DFT results

Within PBE, Mn-site Zn in B2 PdMn (Pm-3m) (site fraction 1/16) is found to have an electronic DOS in a window of about ±0.4 eV centered on the Fermi energy of 0.569 states/eV per atom, a spin polarization near the Fermi level of -3.78 %, a net spin magnetisation per cell of 4.402 μ_B and a maximum local spin moment of 3.899 μ_B. Within AM05, AuAg9InSn (P4mm) is found to have an electronic DOS in a window of about ±0.4 eV centered on the Fermi energy of 0.289 states/eV per atom. Within LAK, HfTiN2 (P4/mmm) (at a (001) biaxial strain of +2%) is found to have an electronic DOS in a window of about ±0.4 eV centered on the Fermi energy of 0.403 states/eV per atom. TaNb4N5 (P-6m2) was studied in optB88-vdW, where its electronic DOS in a window of about ±0.4 eV centered on the Fermi energy equals 0.149 states/eV per atom. Within PBEsol, delta-TiCu is found to have an electronic DOS in a window of about ±0.4 eV centered on the Fermi energy of 1.153 states/eV per atom. RuPt (P-6m2) was studied in LDA, where its electronic DOS in a window of about ±0.4 eV centered on the Fermi energy equals 1.411 states/eV per atom. Si-site Sb (next to 3 C and 1 Si) in Ge3Si3C2 (R3m) (site fraction 1/12) was studied in PBE, where its electronic DOS in a window of about ±0.4 eV centered on the Fermi energy equals 0.146 states/eV per atom. Within SCAN, Ti2AlC MAX phase (P63/mmc) is found to have an electronic DOS in a window of about ±0.4 eV centered on the Fermi energy of 0.363 states/eV per atom. Ni2PAs (P3m1) was studied in LDA, where its electronic DOS in a window of about ±0.4 eV centered on the Fermi energy equals 0.552 states/eV per atom. Within PBE, a neutral Al vacancy (next to 2 Ag, 2 Al, 3 Cu and 3 Ir) in Ir2AgCu2Al5 (Cm) (30-atom cell) is found to have an electronic DOS in a window of about ±0.4 eV centered on the Fermi energy of 0.388 states/eV per atom. body-centered cubic Sr was studied in r2SCAN, where its electronic DOS in a window of about ±0.4 eV centered on the Fermi energy equals 1.359 states/eV per atom, its shear modulus (VRH average) equals 3.34 GPa, its modulus of elasticity (Hill average) equals 9.06 GPa, its stiffness matrix element C11 equals 10.71 GPa, its stiffness matrix element C12 equals 10.34 GPa and its stiffness matrix element C44 equals 10.26 GPa. In experiments on Sr (α (A1), Fm-3m), the shear modulus is 6.03 GPa (298 K) and the Young's modulus is 15.7 GPa (298 K). Within PBE+D3(BJ), Te-site Bi (site 4 of 8) in WMoTe4 (Pm) (site fraction 1/16) (remark: doubtful: the k-mesh, or the interpolation on it, may be too coarse) is found to have an electronic DOS in a window of about ±0.4 eV centered on the Fermi energy of 0.353 states/eV per atom. A neutral La vacancy in LaMnSi (P4/nmm) (24-atom cell) was studied in PBE, where its electronic DOS in a window of about ±0.4 eV centered on the Fermi energy equals 0.886 states/eV per atom, its spin polarization near the Fermi level equals -35.36 %, its net spin magnetisation per cell equals 15.64 μ_B and its maximum local spin moment equals 2.044 μ_B. A neutral Cr-on-Fe antisite defect in CrFeB4 (P-6m2) (24-atom simulation cell) was studied in PBEsol, where its electronic DOS in a window of about ±0.4 eV centered on the Fermi energy equals 0.454 states/eV per atom. O substituting for B in AlB2-type ZrB2 (P6/mmm) (1 in 16) was studied in r2SCAN, where its electronic DOS in a window of about ±0.4 eV centered on the Fermi energy equals 0.163 states/eV per atom. Te-site As (site 2 of 3) in VMoSTe3 (P3m1) (site fraction 1/12) was studied in r2SCAN, where its electronic DOS in a window of about ±0.4 eV centered on the Fermi energy equals 0.257 states/eV per atom, its spin polarization near the Fermi level equals 6.76 %, its net spin magnetisation per cell equals 3.633 μ_B and its maximum local spin moment equals 1.220 μ_B. Si5C4Ge (Imm2) was studied in LDA, where its electronic DOS in a window of about ±0.4 eV centered on the Fermi energy equals 0.087 states/eV per atom. Ge-site Bi (site 1 of 4) in Sn2Si3CGe4 (Imm2) (25% Bi doping) was studied in PBE, where its electronic DOS in a window of about ±0.4 eV centered on the Fermi energy equals 0.193 states/eV per atom. Within r²SCAN+rVV10, a neutral Y-on-Lu antisite defect in YLuB4C4 (P4/m) (40-atom simulation cell) is found to have an electronic DOS in a window of about ±0.4 eV centered on the Fermi energy of 0.160 states/eV per atom. A neutral W-on-Mo antisite defect (site 2 of 2) in NbWMo2S8 (P3m1) (36-atom simulation cell) was studied in rev-vdW-DF2 (remark: doubtful), where its electronic DOS in a window of about ±0.4 eV centered on the Fermi energy equals 0.188 states/eV per atom. Within PBE, a neutral Cu self-interstitial in Cu2Al3 (P-3m1) (45-atom simulation cell) is found to have an electronic DOS in a window of about ±0.4 eV centered on the Fermi energy of 0.272 states/eV per atom. Si4Ge3C (P-43m) was studied in PBEsol, where its electronic DOS in a window of about ±0.4 eV centered on the Fermi energy equals 0.105 states/eV per atom. Nb2MoN3 (Cmcm) was studied in PBEsol, where its electronic DOS in a window of about ±0.4 eV centered on the Fermi energy equals 0.343 states/eV per atom. Within PBEsol, fcc Mg is found to have an electronic DOS in a window of about ±0.4 eV centered on the Fermi energy of 0.462 states/eV per atom. Si-site Ga (8-fold site) in C49-TiSi2 (doped with 6.25% gallium and biaxially strained by +1.5% in the (010) plane) was studied in LDA, where its electronic DOS in a window of about ±0.4 eV centered on the Fermi energy equals 0.295 states/eV per atom. CuGaS2 (Pmn21) was studied in PBEsol+D3(BJ)+SOC, where its electronic DOS in a window of about ±0.4 eV centered on the Fermi energy equals 0.053 states/eV per atom. A neutral H interstitial defect in rocksalt EuO (32-atom simulation cell) was studied in PBEsol (remark: doubtful), where its electronic DOS in a window of about ±0.4 eV centered on the Fermi energy equals 0.833 states/eV per atom and its spin polarization near the Fermi level equals 82.78 %. A neutral C interstitial in TiWAl6 (C2/m) (24-atom cell) was studied in SCAN, where its electronic DOS in a window of about ±0.4 eV centered on the Fermi energy equals 0.288 states/eV per atom. C-site S (site 2 of 2) in Hf4C3N (R-3m) (site fraction 1/12) was studied in r2SCAN, where its electronic DOS in a window of about ±0.4 eV centered on the Fermi energy equals 0.194 states/eV per atom. Sb-site In in BaPtSb (P-6m2) (site fraction 1/8) was studied in PBEsol, where its electronic DOS in a window of about ±0.4 eV centered on the Fermi energy equals 0.615 states/eV per atom. MnP-type PdGe (Pnma) was studied in PBEsol, where its electronic DOS in a window of about ±0.4 eV centered on the Fermi energy equals 0.280 states/eV per atom. Within PBE, Sb substituting for Si in HfNi2Si2 (I4/mmm) (1 in 10) is found to have an electronic DOS in a window of about ±0.4 eV centered on the Fermi energy of 0.494 states/eV per atom.